C$_3$H$_{12}$BN (R3m) / r2SCAN+rVV10 / electron effective mass for density of states calculations: 1.8 m₀ / electron effective density of states (Nc) at room temperature: 5.9e+19 per cm³ / gap to the next-higher conduction band: 1.18 eV / hole effective mass m$_h$*: 5.1 m₀ / valence-band density-of-states effective mass: 16 m₀ / effective density of states in the valence band at room temperature: 1.6e+21 per cm³
Ag7 F31 Hf6 (R$\bar{3}$) / r2SCAN / electron effective mass for density of states calculations: 0.64 m₀ / electron effective density of states (Nc) at room temperature: 1.3e+19 per cm³ / gap to the next-higher conduction band: 1.33 eV / hole effective mass m$_h$*: 48 m₀ / valence-band density-of-states effective mass: 26 m₀ / effective density of states in the valence band at room temperature: 3.4e+21 per cm³
ErPdSb (F-43m) / r2SCAN / electron effective mass for density of states calculations: 2.4 m₀ / electron effective density of states (Nc) at room temperature: 9.6e+19 per cm³ / gap to the next-higher conduction band: 1.84 eV / hole effective mass m$_h$*: 0.20 m₀ / valence-band density-of-states effective mass: 0.61 m₀ / effective density of states in the valence band at room temperature: 1.2e+19 per cm³
Cr1 F6 Ga1 (R$\bar{3}$) / r2SCAN+U / electron effective mass for density of states calculations: 3.0 m₀ / electron effective density of states (Nc) at room temperature: 1.3e+20 per cm³ / energy difference from the first conduction band to the next with the same spin: 0.52 eV / ΔE from CBM to opposite-spin CBM: 0.94 eV / hole effective mass m$_h$*: 6.6 m₀ / valence-band density-of-states effective mass: 7.7 m₀
Al1 K3 O8 P2 (C2/m) / r2SCAN / electron effective mass for density of states calculations: 0.50 m₀ / electron effective density of states (Nc) at room temperature: 8.9e+18 per cm³ / gap to the next-higher conduction band: 1.77 eV / hole effective mass m$_h$*: 2.2 m₀ / valence-band density-of-states effective mass: 4.4 m₀ / effective density of states in the valence band at room temperature: 2.3e+20 per cm³
Cl5 Rb2 S1 W1 (I4mm) / r2SCAN+U+rVV10 / electron effective mass for density of states calculations: 4.1 m₀ / electron effective density of states (Nc) at room temperature: 2.1e+20 per cm³ / energy difference from the first conduction band to the next with the same spin: 0.06 eV / hole effective mass m$_h$*: 15 m₀ / valence-band density-of-states effective mass: 8.3 m₀ / effective density of states in the valence band at room temperature: 6e+20 per cm³
C$_3$H$_6$N$_4$O$_5$ (P2$_1$/c) / r2SCAN+rVV10 / electron effective mass for density of states calculations: 8.9 m₀ / electron effective density of states (Nc) at room temperature: 6.7e+20 per cm³ / gap to the next-higher conduction band: 0.00 eV / hole effective mass m$_h$*: 18 m₀ / valence-band density-of-states effective mass: 16 m₀ / effective density of states in the valence band at room temperature: 1.6e+21 per cm³
Ba1 Mo1 O6 Se1 (P2$_1$/c) / r2SCAN / electron effective mass for density of states calculations: 3.8 m₀ / electron effective density of states (Nc) at room temperature: 1.9e+20 per cm³ / gap to the next-higher conduction band: 0.00 eV / hole effective mass m$_h$*: 4.2 m₀ / valence-band density-of-states effective mass: 11 m₀ / effective density of states in the valence band at room temperature: 9.4e+20 per cm³
Ag1 Cl4 Cu3 (I$\bar{4}$2m) / r2SCAN / electron effective mass for density of states calculations: 0.28 m₀ / electron effective density of states (Nc) at room temperature: 3.7e+18 per cm³ / gap to the next-higher conduction band: 2.88 eV / hole effective mass m$_h$*: 2.1 m₀ / valence-band density-of-states effective mass: 3.9 m₀ / effective density of states in the valence band at room temperature: 2e+20 per cm³
BaAgInTe3 (P21/m) / r2SCAN+rVV10 / electron effective mass for density of states calculations: 0.21 m₀ / electron effective density of states (Nc) at room temperature: 2.3e+18 per cm³ / gap to the next-higher conduction band: 0.54 eV / hole effective mass m$_h$*: 0.62 m₀ / valence-band density-of-states effective mass: 1.2 m₀ / effective density of states in the valence band at room temperature: 3.2e+19 per cm³
K2 O8 Pd1 S2 (P$\bar{1}$) / r2SCAN / electron effective mass for density of states calculations: 12 m₀ / electron effective density of states (Nc) at room temperature: 1.1e+21 per cm³ / gap to the next-higher conduction band: 3.85 eV / hole effective mass m$_h$*: 8.8 m₀ / valence-band density-of-states effective mass: 13 m₀ / effective density of states in the valence band at room temperature: 1.1e+21 per cm³
Cu1 F6 Mg1 Pd1 (P4$_2$nm) / r2SCAN / electron effective mass for density of states calculations: 5.7 m₀ / electron effective density of states (Nc) at room temperature: 3.4e+20 per cm³ / energy difference from the first conduction band to the next with the same spin: 0.71 eV / hole effective mass m$_h$*: 6.6 m₀ / valence-band density-of-states effective mass: 13 m₀ / effective density of states in the valence band at room temperature: 1.1e+21 per cm³